{"formula": "monoclinic C₂₀H₈Cl₄N₂", "sg": "P2₁/c, No. 14", "case": "at 2 gigapascals", "xc": "r2SCAN+D3(BJ)", "maximum distance from Cl to its first-shell neighbors [Å]": 1.716, "volume strain εV [%]": -10.22}